Sr2PbS4 (P21/m), keeping the Sr2GeS4 lattice
functional: DD-PBE0
calculated minimum direct band gap: 2.102 eV

BaMgTl2Cl6 (R-3)
functional: DSH
calculated E_gap: 6.62 eV

Nb4WCN4 (P-6m2)
functional: DFT-r2SCAN
unit-cell parameter a: 2.954 angstrom
lattice parameter c: 14.33 angstrom
calculated density: 9.556 g/cm3
mean distance to the closest neighbouring atom: 2.195 angstrom

orpiment (As2S3)
functional: r²SCAN+D3(BJ)
heat of formation: -0.24 eV/atom
experimental value: formation enthalpy = -96.2 kJ/mol (orpiment, 298.15 K)

D019 Ni3In, ε_[1-100] = -0.8%, uniaxial
functional: HISS
remark: doubtful: the cell isn't fully relaxed
total magnetic moment per atom: 0.69 Bohr magnetons per atom

AuCu4 (I4/m)
functional: DFT-r2SCAN
heat of formation: -0.02 eV/atom

CsRbLi4BiSb (Pmm2)
functional: sX-LDA
remark: doubtful: it includes the strain energy of another functional's geometry
E_mix (ref. CsRbLi4Sb2 and CsRbLi4Bi2, both Pmm2): 0.243 meV per atom

Na2LaAgI6 (P-3m1)
functional: DFT-HSE06
calculated E_gap: 3.81 eV

H4SnAs2F2 (C2/m)
functional: r²SCAN+D3(BJ)
calculated density: 3.751 g/cm3
mean distance to the closest neighbouring atom: 1.668 angstrom
unit-cell parameter a: 12.56 angstrom
unit-cell parameter b: 4.157 angstrom
lattice parameter c: 5.457 angstrom
lattice parameter β (conventional cell): 105.1 degrees

Sr2MgAlIn2 (Cm), ε_[010] = +0.75%, uniaxial
functional: r²SCAN+D3(BJ)
volume per atom: 28.4 Å^3/atom

Ti6PtAu (Pm-3)
functional: MS-B86bl
heat of formation: -0.58 eV/atom

AgIr2Sn2 (P-3m1)
functional: MACE-MPA-0 (machine-learned potential)
wavenumber of the lowest-lying optical phonon at the Brillouin zone centre (negative if imaginary): 68.92 cm^-1

VRu2Zn (P4/mmm), under 12 GPa
functional: vdW-DF3-opt2
calculated E_gap: 0.00 eV

Ba3GeS4O (R3m)
functional: mBEEF
heat of formation: -1.99 eV/atom

In4SSe (C2/m), -1% biaxial strain in the (001) plane
functional: AM05
calculated E_gap: 0.00 eV

GeSi3 (P-3m1)
functional: vdW-DF3-opt2
calculated minimum direct band gap: 0.664 eV

Hf3Pt3Ge2C (I-4m2)
functional: DFT (LDA)
heat of formation: -0.47 eV/atom

Na2SiSeO6 (R3), biaxially strained by +2.25% in the (11-20) plane
functional: evGW0@r²SCAN
calculated minimum direct band gap: 6.281 eV

beta1-Cu3Al (Fm-3m), +1.5% uniaxial strain along [111], other dimensions held
functional: DFT-r2SCAN
mean distance to the closest neighbouring atom: 2.508 angstrom
min. Cu–1NN distance: 2.508 angstrom
longest Cu–neighbour distance in the first coordination sphere: 2.542 angstrom

CuGaSeTe (I212121), biaxially strained by +1.6% in the (100) plane
functional: DFT-r2SCAN
longest Ga–neighbour distance in the first coordination sphere: 2.624 angstrom
strain component in the direction normal to (100): -1.790 %

CdMg4S4Se (I-4m2), -4.5% biaxial strain in the (110) plane
functional: PET-OMat-S (machine-learned potential)
strain energy: 17.55 meV per atom
mean in-plane normal stress in the tension-positive convention: -2.712 GPa

Ga3AlNSb3 (Pmm2)
functional: DFT-r2SCAN
wavenumber of the lowest-lying optical phonon at the Brillouin zone centre (negative if imaginary): -83.73 cm^-1

Ca4As2HI (R-3m)
functional: PET-OMat-S (machine-learned potential)
remark: without LO-TO splitting
maximum zone-center phonon frequency (no LO-TO splitting): 650 cm^-1

Nb3Cu2Al (P4/mmm)
functional: DFT-r2SCAN
ρλ product along [001]: 50.14 10⁻¹⁶ Ω m²

CdZnTe2 (Pmm2), biaxially strained by -2% in the (001) plane
functional: DFT-r2SCAN
wavenumber of the lowest-lying optical phonon at the Brillouin zone centre (negative if imaginary): 26.80 cm^-1

Ba2AuIn3 (Cm), biaxially strained by +1.5% in the (001) plane
functional: DFT-HSE06
calculated E_gap: 0.00 eV

WPdPt (Cmcm)
functional: DFT-r2SCAN
heat of formation: -0.22 eV/atom

AuSnAs (R3m)
functional: MS2
heat of formation: 0.09 eV/atom

YIrP2 (I-4m2), on the lattice of YNiP2
functional: optB88-vdW
D(E) averaged from about 0.2 eV below to about 0.2 eV above EF: 0.467 states/eV per atom
Fermi velocity averaged over the Fermi surface: 4.453 10⁵ m/s

BaSr2Ca3 (P4/mmm)
functional: PET-OMat-S (machine-learned potential)
volume per atom: 49.4 Å^3/atom

A15 V3Au, biaxially strained by -0.8% in the (110) plane
functional: DFT-r2SCAN
D(E) averaged from about 0.2 eV below to about 0.2 eV above EF: 1.614 states/eV per atom
strain energy: 1.691 meV per atom
mean in-plane normal stress in the tension-positive convention: -2.449 GPa

VWN2 (Pmm2)
functional: DFT (LDA)
wavenumber of the lowest-lying optical phonon at the Brillouin zone centre (negative if imaginary): 221.3 cm^-1